r²SCAN predicts that C at the Ir(111)/α-quartz SiO<sub>2</sub>(0001) coincidence interface with O-terminated SiO<sub>2</sub> (energetically preferred site, 0.83 nm² of interface per solute atom, 13:4 surface cells matched at 13.9°, mismatch strain of -0.4% and -0.4% taken up by SiO<sub>2</sub>) (remark: an idealized interface, with no sites tried inside the SiO2; the partner has distorted; a lower, rearranged form isn't counted) has a solute-to-nearest-O distance for the C solute of 1.26 Å, a QTAIM charge of the C solute of 0.58 e and a V<sub>Vor</sub>(C solute) of 12.4 Å³.